1. Rb2Hg2SnTe4 (C2/m), Sn on Hg's site, in the growth that favours it most: r2SCAN+rVV10 with HSE06 band edges (remark: further charges may be stable) defect formation enthalpy with the Fermi energy at midgap 0.36 eV
2. MgZn2(AsO4)2 (P21/c), As on Mg's site, in the growth that favours it most: r2SCAN with HSE06 band edges (remark: further charges may be stable) defect formation enthalpy with the Fermi energy at midgap 1.37 eV
3. ordered Hg$_{0.25}$Cd$_{0.75}$Cl$_2$ (R$\bar{3}$m, rhombohedral), S-on-Cl substitution (S$_{\mathrm{Cl}}$), 18h site at (0.16, 0.84, 0.58), in equilibrium with the host's decomposition products: r2SCAN+rVV10 with HSE06 band edges defect formation enthalpy with the Fermi energy at midgap 1.51 eV
4. Ga$_2$Te$_3$ (Cc, monoclinic), vacancy on the Ga sublattice (V$_{\mathrm{Ga}}$), under growth conditions most conducive to the defect, on the 4a site at (0, 0.09, 0): r2SCAN+rVV10 with HSE06 band edges defect formation enthalpy with the Fermi energy at midgap 0.75 eV
5. Ta$_2$RuPtSn$_2$ (I$\bar{4}$2d, tetragonal), Ge-on-Sn substitution (Ge$_{\mathrm{Sn}}$), Δμ at the growth limit of lowest defect ΔH$_f$: r2SCAN with HSE06 band edges defect formation enthalpy with the Fermi energy at midgap 0.16 eV
6. Zn$_2$Si$_2$As$_3$P (C2, monoclinic), Nb-on-Si substitution (Nb$_{\mathrm{Si}}$), Δμ at the growth limit of lowest defect ΔH$_f$: r2SCAN with HSE06 band edges defect formation enthalpy with the Fermi energy at midgap 2.21 eV
7. Ag2CdGeTeSe3 (Cm), Al on Ge's site, in the growth that favours it most: r2SCAN+rVV10 with HSE06 band edges defect formation enthalpy with the Fermi energy at midgap 0.49 eV
8. Ba$_6$SnNb$_4$O$_{18}$ (R$\bar{3}$m, rhombohedral), N-on-O substitution (N$_{\mathrm{O}}$), lattice site 18h, frac. coords 0.16 0.84 0.69, in the growth limit where the defect forms most readily: r2SCAN with HSE06 band edges (remark: further charges may be stable) defect formation enthalpy with the Fermi energy at midgap 2.22 eV
9. defect chalcopyrite ZnGa$_2$Te$_4$, antisite Zn on the Ga sublattice (Zn$_{\mathrm{Ga}}$), Wyckoff position 2c at (0, 0.5, 0.25), growth conditions giving the defect its lowest formation energy: r2SCAN+rVV10 with HSE06 band edges defect formation enthalpy with the Fermi energy at midgap 0.02 eV
10. zincblende ZnS (F$\bar{4}$3m, cubic), Li-on-Zn substitution (Li$_{\mathrm{Zn}}$), Δμ at the growth limit of lowest defect ΔH$_f$: r2SCAN with HSE06 band edges (remark: further charges may be stable) defect formation enthalpy with the Fermi energy at midgap -0.15 eV
11. LaSb$_3$O$_9$ (Cmcm, orthorhombic), F-on-O substitution (F$_{\mathrm{O}}$), at (0, 0.16, 0.62), Wyckoff 8f, defect E$_{form}$ minimized over allowed chemical potentials: r2SCAN with HSE06 band edges (remark: further charges may be stable) defect formation enthalpy with the Fermi energy at midgap 0.15 eV
12. orthorhombic perovskite LaGaO$_3$, antisite Ga on the La sublattice (Ga$_{\mathrm{La}}$), Δμ at the growth limit of lowest defect ΔH$_f$: r2SCAN with HSE06 band edges defect formation enthalpy with the Fermi energy at midgap 2.10 eV